Computed values

At the MACE-MPA-0 (machine-learned potential) level, Sc2TiO5 (Cmcm, #63) (remark: without LO-TO splitting) shows a top zone-centre optical mode of 752 cm^-1.
According to DFT-r2SCAN, ordered Cs1.5Rb0.5IrClBr5 (Pmm2, #25) (pressure: 4 GPa) has a d_max from Cs to its first coordination shell of 3.585 Å and a volume change of -16.23 %.
At the DFT-PBEsol level, Li2CdIn (Fm-3m, #225) shows a mean density of states in a window of roughly ±0.2 eV centred on EF of 0.281 states/eV per atom, a ⟨vF⟩ of 12.28 10⁵ m/s, a GH of 22.94 GPa, an E_VRH of 57.08 GPa, an elastic modulus C11 of 48.66 GPa and an elastic modulus C12 of 31.47 GPa.
According to GLLB-SC, Pb6STe5 (C2/m) (-2% biaxial strain in the (010) plane) has a CBM effective mass of 0.16 mₑ.
At the DFT-PBEsol level, zinc telluride (P6_422, #181) (pressure: 4 GPa) shows a CBM effective mass of 0.23 mₑ. In the lab, ZnTe (cubic (Td), F-43m) at ambient pressure shows an electron mass of 0.12 m_e (single crystal).
According to evGW0@PBEsol, C2N2Te3 (Pnma, #62) (pressure: 0.5 GPa) has a theoretical band gap Eg of 2.90 eV.
At the DD-RSH-CAM level, ordered Ga0.875Al0.125Se (P3m1, #156) shows a theoretical band gap Eg of 2.05 eV.
According to GW (G0W0@PBE), Ba2ZnB2O6 (R-3m, #166) has a theoretical band gap Eg of 5.72 eV.
According to DFT-PBEsol, CaLi2Ga (Fm-3m, #225) (remark: without LO-TO splitting) has a top zone-centre optical mode of 327 cm^-1.
At the r²SCAN+D3(BJ) level, rhombohedral sulfur (R-3, #148) (-2.25% biaxial strain in (11-20), no Poisson relaxation) shows a median of the energy distribution of optical transitions of 5.794 eV, an E_strain of 3.117 meV atom⁻¹ and a ⟨σ∥⟩ (tension positive) of -0.880 GPa.
According to HSE06+D3, Ge2H4O2SSe (Pc) (at 2 GPa) has an a of 5.545 Å, a length of lattice vector b of 6.051 Å, a lattice parameter c of 8.466 Å, a volumetric mass density of 3.605 g/cm^3, an average nearest-neighbor distance ⟨dNN⟩ of 1.602 Å and a minimum first-shell distance around H of 1.505 Å.
At the DFT-HSE06 level, Sn2CdO2I2 (C2/m) (on the lattice of Pb2CdO2I2) shows a theoretical smallest valence-to-conduction band gap at the same k-point of 2.484 eV.